{"formula": "Cd2Si2PSbAs2", "sg": "C2", "xc": "PBEsol", "remark": "without LO-TO splitting", "ω_max(Γ) [cm^-1]": 446}
{"formula": "SrYAgS2Se", "sg": "Cmcm", "xc": "CAM-B3LYP", "remark": "without LO-TO splitting", "ω_max(Γ) [cm^-1]": 283}
{"formula": "RbCaSbCl6", "sg": "P312", "xc": "LDA", "remark": "doubtful: it relaxed to a cell whose proportions differ from the given one's by over 8%; without LO-TO splitting", "ω_max(Γ) [cm^-1]": 272}
{"formula": "La-Y-Ga-Zn compound LaYGaZn", "sg": "F-43m", "xc": "HSE12", "remark": "without LO-TO splitting", "ω_max(Γ) [cm^-1]": 146}
{"formula": "Cd3Mg2S5", "sg": "I-4m2", "xc": "r2SCAN", "remark": "without LO-TO splitting", "ω_max(Γ) [cm^-1]": 386}
{"formula": "K-Au compound KAu2", "sg": "Imma", "xc": "r2SCAN", "remark": "without LO-TO splitting", "ω_max(Γ) [cm^-1]": 143}
{"formula": "rubidium gold iodide Rb3AuI2", "sg": "Immm", "xc": "LDA", "remark": "without LO-TO splitting", "ω_max(Γ) [cm^-1]": 100}
{"formula": "ordered Ba0.25Sr0.75S", "sg": "P4/mmm", "xc": "HSE06", "remark": "without LO-TO splitting", "ω_max(Γ) [cm^-1]": 256}